DFT results

Crystal, Symmetry, Case, Theory, Mean distance to the nearest neighbour [Å], Distance between the film's outermost nuclei [Å], Shortest distance between two atoms [Å]
(100)-oriented MgLaPdSi2 surface, #119, 6.3 Å thin film, r2SCAN, 2.589, 4.535, 2.344